DFT results

Crystal & System & Theory & Remark & log10 of the site-normalised net rate (s⁻¹) at 150 °C, parallel reactions not considered & log10 of the site-normalised net rate (s⁻¹) at 250 °C, parallel reactions not considered & log10 of the site-normalised net rate (s⁻¹) at 350 °C, parallel reactions not considered \\
\hline
amorphous SiO$_2$ film surface with an areal OH density of 4.1/nm² & reaction O-[C5H10F3Si]* + Ru(EtCp)2 → O-Ru(EtCp)* + [C5H10F3Si]EtCp (Ru(EtCp)2 = bis(ethylcyclopentadienyl)ruthenium) at a full inhibitor layer of (dimethylamino)dimethyl(3,3,3-trifluoropropyl)silane (bound by SiMe2(C2H4CF3)(NMe2) + H* → SiC5H10F3* + C2H7N; 2.1 per nm²), A = 1.45 nm², P = 10 Pa & transition-state theory on r²SCAN+rVV10 & not checked against measurements; a higher saddle may lie on the way; one patch of a glass that a learned potential made; the slab has a lower form; with estimated vibrations & -40.6 & -32.0 & -26.6 \\
amorphous HfO$_2$ film surface with an areal OH density of 6.7/nm² & reaction [C4H9S]* + LaCp3 → C5H5* + [C4H9S]La(C5H5)2* (LaCp3 = tris(cyclopentadienyl)lanthanum) at a full inhibitor layer of butanethiol (bound by BuSH + OH* → C4H9S* + H2O; 3.3 per nm²), A = 1.19 nm², P = 10 Pa & transition-state theory on rev-vdW-DF2//r²SCAN+rVV10 & not checked against measurements; an unconfirmed saddle; in the adsorbed product the ligand only bridges to the surface; one patch of a glass that a learned potential made; the product can fall back, so it assumes a further step that takes 1 s; with estimated vibrations & -11.0 & -11.8 & -12.4 \\
clean (100)-oriented TiN surface & reaction InMe3 → InMe2* + Me* (InMe3 = trimethylindium) at a full inhibitor layer of aniline (bound by aniline → C6H6N* + ½ H2; 4.5 per nm²), less one molecule per cell,, A = 1.78 nm², P = 10 Pa & transition-state theory on rev-vdW-DF2//r²SCAN+rVV10 & not checked against measurements; its electronic state is in doubt; the product can fall back, so it assumes a further step that takes 1 s; with estimated vibrations & -15.0 & -14.9 & -14.8 \\